Computed values

amorphous InGaZnO4 of low density (4.75 g/cm³), O atom (bonded to 1 In and 2 Ga; 2.89 Å from the defect) at an O vacancy holding two H (charge +2; as one H on metal and a hydroxyl; the missing O was bonded to 1 In, 1 Ga and 1 Zn; nearest metals Ga at 1.8 Å, In at 2.1 Å, Zn at 2.6 Å, Ga at 3.1 Å and Zn at 3.8 Å) / DFT (r2SCAN) (remark: such values missed their lab check; a learned potential made the glass) / NQCC C_Q for ¹⁷O: 5.55 MHz / η (EFG): 0.27